Calculations on a Co_Zn center in ZnO (zinc monoxide) (charge q = 0, 2S = 3, direction-averaged) with PBEsol (partly with r²SCAN force constants) + T-matrix and Boltzmann transport (remark: the same calculation in r2SCAN missed its lab check; leaves out scattering by the defect's spin or reorientation; the change in the bonds probably reaches beyond the atoms calculated; sensitive to a small gap between the defect's levels) yield a threshold defect concentration (lowering the lattice thermal conductivity at 300 K by 10%) of 3.8e+20 cm⁻³.